When intermetallic TiMnCo4 (F-43m, #216) (+1.5% equibiaxial strain in (001)) is calculated with r²SCAN (remark: doubtful), the net magnetic moment is 1.52 μB per atom.
We ran r²SCAN on intermetallic RuAg2Cu3 (P3m1, #156) ((0001) biaxial strain, ε∥ = +2.4%, ε⊥ = 0) (remark: doubtful) and found that its net magnetic moment is 0.19 μB per atom.